## SrMgZnGa2 (space group I-4m2), at 1 gigapascals
DFT-PBEsol results
calculated band gap: 0.0 eV

## ScInN2 (space group P2/m)
DFT-HSE06 results
calculated band gap: 2.7 eV

## ZnPb4S2Te3 (space group R3m)
DFT-HSE06 results
calculated band gap: 0.8 eV

## V2Ir3In (space group P4/mmm)
HISS results
calculated band gap: 0.0 eV

## orthorhombic Sb2Se3, -3% (010) biaxial strain
GW (G0W0@HSE06) results
calculated band gap: 1.3 eV
experiment: unstrained Sb2Se3 (orthorhombic, Pnma): band gap 1.2 eV

## CsKAg2Te2 (space group P-3m1), keeping the CsKNa2Te2 lattice
PBEsol+D3(BJ) results
calculated band gap: 0.6 eV

## SiN2 (space group Pa-3), +1% uniaxial strain along [110]
mTASK results
calculated band gap: 6.5 eV

## NiRhF6 (space group R-3), -2.4% biaxial strain in the (0001) plane
DFT-HSE06 results
calculated band gap: 2.0 eV